Calculated properties

r²SCAN predicts that Fe substituting for Si at the C core of the Lomer edge dislocation in SiC [F-43m] (Burgers vector 1/2⟨110⟩, line along ⟨110⟩, glide plane (001), core structure: 5/7 ring, one defect per 12.3 Å of line) (remark: not checked against measurements; the crystal between the cell's cores is strongly sheared) has a (+1/-1) transition level above the bulk valence band maximum for the defect at the dislocation core of 0.63 eV, a bulk defect level (+1/0) above Ev of 0.65 eV and a bulk defect level (0/-1) above Ev of 0.93 eV.